Simulation summary

crystal, system, functional, remark, ZPE-uncorrected reaction energy (electronic energies only) [eV], "ΔG_rxn (200 °C, each gas at 1 bar) [eV]", "ΔG_rxn (300 °C, each gas at 1 bar) [eV]", "ΔG_rxn (400 °C, each gas at 1 bar) [eV]"
reaction MoCp(CO)2(NO)(g) + 2 O2(g) → Mo(s) + 7 CO(g) + 5/2 H2(g) + 1/2 N2(g), -, optB88-vdW//rev-vdW-DF2, "this method missed its lab check, putting depositions too far uphill", -1.77, -7.45, -8.46, -9.48
reaction Ru(PhEt)(chd)(g) + 10 H2(g) → Ru(s) + C6H6(g) + 8 CH4(g), "PhEt: ethylbenzene, chd: 1,3-cyclohexadiene", rev-vdW-DF2, "this method missed its lab check, putting depositions too far uphill", -8.49, -6.62, -6.52, -6.38
net deposition reaction TiBr4 (g) + 2 Si2H6 (g) -> TiSi2 (s) + 2 SiBr2 (g) + 6 H2 (g), -, rev-vdW-DF2, "this method missed its lab check, putting depositions too far uphill", 2.14, -0.85, -1.41, -1.98
reaction Rh(Me-amd)(CO)2(g) + 5/4 O2(g) → Rh(s) + 2 HCN(g) + 3 CO(g) + CH4(g) + 3/2 H2O(g), "Me-amd: N,N'-dimethylacetamidinate", RPBE//rev-vdW-DF2, "this method missed its lab check, putting depositions too far uphill", -1.16, -5.21, -5.96, -6.71
the reaction 5 Al(C2H5)3(g) + TaI5(g) → Ta(s) + 5 Al(C2H5)2I(g) + 5/2 C2H4(g) + 5/2 C2H6(g), -, optB88-vdW//rev-vdW-DF2, "this method missed its lab check, putting depositions too far uphill", -1.63, -4.42, -4.98, -5.52
reaction 1/2 [IrCl3]2(g) + 3 HCOOH(g) → Ir(s) + 3 CO2(g) + 3/2 H2(g) + 3 HCl(g), -, RPBE//rev-vdW-DF2, "this method missed its lab check, putting depositions too far uphill", -2.18, -5.01, -5.48, -5.95
reaction 15/4 Cu(s) + SiH4(g) → 1/4 Cu15Si4(s) + 2 H2(g), -, RPBE//rev-vdW-DF2, not checked against measurements, -0.31, -0.90, -1.01, -1.13
reaction Ti(CH3CH(CH3)O)4(g) + Al(C2H5)3(g) → TiAl(s) + 2 CH3CH2CH3(g) + 2 CH3CHCH2(g) + C2H4(g) + 4 CO(g) + 11/2 H2(g), -, optB88-vdW//rev-vdW-DF2, "this method missed its lab check, putting depositions too far uphill", 12.29, 2.37, 0.64, -1.09
reaction Co(EtCp)2(g) + Si2H6(g) → CoSi2(s) + 2 cyclo[C(CHCH3)CHCHCHCH](g) + 4 H2(g), -, rev-vdW-DF2, "this method missed its lab check, putting depositions too far uphill", 0.12, -2.63, -3.11, -3.61
reaction MoO2Cl2(g) + 8 SiHCl3(g) → MoSi2(s) + 3 SiCl4(g) + 2 SiCl3OH(g) + SiCl2(g) + 6 HCl(g), -, optB88-vdW//rev-vdW-DF2, "this method missed its lab check, putting depositions too far uphill", 2.61, 1.05, 0.71, 0.38
reaction Ni(Me-amd)2(g) + 2 SiH4(g) → NiSi2(s) + 2 CH3NC(CH3)NCH2(g) + 5 H2(g), "Me-amd: N,N'-dimethylacetamidinate", optB88-vdW//rev-vdW-DF2, "this method missed its lab check, putting depositions too far uphill", 0.73, -2.03, -2.51, -3.01
reaction HCOOH(g) → 3/4 CO2(g) + 1/4 CH4(g) + 1/2 H2O(g), -, RPBE//rev-vdW-DF2, not checked against measurements, -0.62, -0.92, -0.98, -1.04